According to transition-state theory on rev-vdW-DF2//r²SCAN+rVV10 (no better than guessing on published processes), the initial uptake of (1-ethyl-1,4-cyclohexadiene)(ethylbenzene)ruthenium after the inhibitor acetylacetone (enol) (100 Pa; a layer with a one-molecule gap in each cell wherever it stays) on bare Ru(0001) versus methylated amorphous SiO<sub>2</sub> (a model of SiOCH), with 2.8 Si-CH<sub>3</sub> and 1.4 OH per nm² (precursor gas at 10 Pa) (remark: this method missed its lab check on sticking probabilities; first steps on ideal surfaces, not a film's selectivity; one patch of a glass that a learned potential made; the limits are for a further step that takes 1 s or no time; the slab may have a lower form; this approach missed its lab check on selectivity; uptake on Ru(0001) is rough; uptake on SiOCH may be too low) has a lower limit of log10 of the uptake rate on Ru(0001) over that on SiOCH (150 °C) of -7.7, a lower limit of log10 of the uptake rate on Ru(0001) over that on SiOCH (250 °C) of -5.8, a lower limit of log10 of the uptake rate on Ru(0001) over that on SiOCH (350 °C) of -4.5, a upper limit of log10 of the uptake rate on Ru(0001) over that on SiOCH (150 °C) of -5.2, a upper limit of log10 of the uptake rate on Ru(0001) over that on SiOCH (250 °C) of -1.1 and a upper limit of log10 of the uptake rate on Ru(0001) over that on SiOCH (350 °C) of 0.9.